Calculated properties

surface-fluorinated (1̄11)-oriented monoclinic HfO₂ (fluorine areal density 18.3 nm⁻²), surface O atom (bonded to 2 Hf; 3.5 Å below the adsorbate-free surface's top heavy atom) beside intact adsorbed Si(OEt)4, adsorbate coverage of 0.76 per nm² by PBEsol ΔSCF on r2SCAN+rVV10 geometries (remark: its lab check passed, but had no case like this; the surface is metastable, as it has a lower form; a bond of the surface opens) => O 1s core ionization energy (relative to the vacuum level of the surface with no adsorbate, calibrated using one experimental peak) 536.86 eV, ΔEB(O 1s) relative to the substrate line -0.97 eV
low-density a-InGaZnO₄ (ρ = 4.75 g/cm³), O atom (neighbours Ga at 1.80 Å (which has 4 O), In at 2.17 Å (5 O), In at 2.29 Å (5 O)), undefected host, quenched structure no. 6, broadening width 1 eV, energies corrected to reproduce the experimental peak in ZnO by r2SCAN with half a core hole (remark: not checked against measurements; a learned potential made the glass) => O K-edge XAS peak cross-section (1st of 3 peaks) 1.20 Mb, O K-edge absorption cross section at the 2nd of 3 peaks 0.93 Mb, oxygen K-edge X-ray absorption cross section at peak 3 of 3 0.46 Mb
non-crystalline In-Zn oxide of metal composition In:Zn = 1:2, Zn atom (with a share of the trapped electrons; neighbours O at 2.01, 2.03 and 2.06 Å; nearest metal Zn at 2.40 Å; 1.91 Å from the defect) at an O vacancy holding one H (charge -1; as H on metal; the missing O was bonded to 1 In and 3 Zn; nearest metals Zn at 1.9 Å, Zn at 2.1 Å, In at 2.3 Å, Zn at 2.4 Å and Zn at 2.8 Å) by r2SCAN (remark: not checked against measurements; a learned potential made the glass; it may ionize in a larger cell; metals trap two of the electrons, and in HSE06 such forms are almost never as stable as charge +1; without the cell's charged background, about 0.2 eV higher per unit of positive charge; with the core hole its sign may differ) => Zn 1s binding energy shift in the initial-state approximation, relative to the Zn mean in the pristine film 0.33 eV, defect-induced initial-state shift in the Zn 1s binding energy of the same atom 0.47 eV
clean (111) surface of aluminum, surface Al atom (bonded to 9 Al, and to W of the adsorbate; 0.1 Å below the adsorbate-free surface's top heavy atom) beside the adsorbed product of the step WF5* → WF4* + F* (earlier: WF6 dissociates at its bond to F), adsorbate coverage of 0.91 per nm² by r2SCAN on r2SCAN+rVV10 geometries (remark: not fully relaxed in its magnetic state; may be in another magnetic state; the product may have lower forms) => Bader atomic charge q(Al) in the electronic ground state 0.83 e, Bader charge on Al in the core-hole state, including the charge of the hole -1.02 e